First-principles data

Be on Cu's site in Cu2BeSnS4 (space group I-42m) (in the growth that favours it most) was studied in r2SCAN with HSE06 band edges, where its defect formation enthalpy with the Fermi energy at midgap equals 0.58 eV.